Calculated properties

Nb2Fe3Ir [R-3m]
functional: r2SCAN
Vzz at the Nb nucleus: 2.73 ×10²¹ V/m²
Nb quadrupolar asymmetry parameter ηQ: 0.00
unsigned quadrupole coupling constant (QCC) of Nb: 21.1 MHz
max. NQR freq. (Nb): 3.52 MHz
Vzz at the Fe nucleus: -4.83 ×10²¹ V/m²
Fe quadrupolar asymmetry parameter ηQ: 0.32